Simulation summary

DFT (LDA) predicts that BaTiIr6Si4 in P6/mmm (remark: doubtful: it includes the strain energy of another functional's geometry) has a ΔEf of -0.5 eV atom⁻¹.
DFT-PBE gives Ga2CS in R3m (ε_[0001] = +2%, uniaxial) a V/N of 17 Å³/atom.
DFT (LDA) predicts that Mg4Se3Te in P3m1 has a V/N of 28 Å³/atom.
DFT-PBE predicts that TiNbMo2 in Imm2 (-2.25% biaxial strain in (001), no Poisson relaxation) has a density of states N(E) averaged over approximately EF ± 0.2 eV of 0.778 states/eV per atom, a ΔE vs. the undeformed cell of 23.63 meV/atom and a ⟨σ∥⟩ (tension positive) of -10.94 GPa.
DFT-PBEsol gives Hf2Au in I4/mmm a calculated density of 15.54 g cm⁻³, an average distance from each atom to its closest neighbor of 2.935 Å, a lattice parameter a of 3.206 Å and an average distance from the Hf site to its 12 nearest neighbors of 3.061 Å. Experiment gives it a = 3.231, c = 11.606 Å (C11b).
DFT-PBE gives a 2D form of WPt2Se6 a calculated E_gap of 0.0 eV.
PET-MAD-S 1.6 (machine-learned potential) gives AlW2Mo3 in Pm (biaxially strained by -1% in the (100) plane) a ΔE vs. the undeformed cell of 3.980 meV/atom and a ⟨σ∥⟩ (tension positive) of -4.040 GPa.
PET-OMat-S (machine-learned potential) gives rock-salt HfN in Fm-3m a longitudinal sound speed in the polycrystalline material of 5.628 km s⁻¹, a polycrystalline shear wave velocity of 3.134 km s⁻¹ and an elastic-constant Debye temperature TD of 458.3 K. Measurements on HfN (Fm-3m) find a Debye temperature of 421 K (B1, calorimetric, computed per mole of metal atoms, not per mole of all atoms, low-temperature specific heat).
DFT (LDA) gives In2O3 in R-3c (keeping the Ti2O3 lattice) a calculated minimum direct band gap of 2.495 eV. In experiments on unstrained In2O3 (bixbyite, Ia-3), the band gap is 2.93 eV.
LAK predicts that AgAuCl2 in R-3m has a calculated minimum direct band gap of 0.471 eV.
DFT (r2SCAN) gives Ag2ZnGeH8 in P3m1 a V/N of 14 Å³/atom.
DFT-PBE gives TaRu3 in Pm-3m a V/N of 15 Å³/atom.
PBE+D3(BJ) gives AlGa5N6 in P-6m2 a V/N of 13 Å³/atom.
DFT-PBEsol predicts that TiTaO4 in Pnc2 (keeping the ScTaO4 lattice) has a density of states N(E) averaged over approximately EF ± 0.4 eV of 0.502 states/eV per atom, a spin polarization around the Fermi energy of 67.58 % and a maximum local spin moment of 0.537 Bohr magnetons.
optB88-vdW predicts that Ca2LaNbO6 in Fm-3m has an electron effective mass m* of 0.70 m_0.
HSE06@PBE gives Li2NbSbO6 in R3 a calculated minimum direct band gap of 4.909 eV.